compound & symmetry & system & theory & lattice constant a [Å] & doped-site bond distance d_avg, averaged over the 16 nearest neighbours [Å] & volume change per atom [%] \\
\hline
cubic Laves phase Al2Lu & Fd-3m, no. 227 & Lu-site Sr, 1 in 8 & r²SCAN & 7.771 & 3.316 & 2.442 \\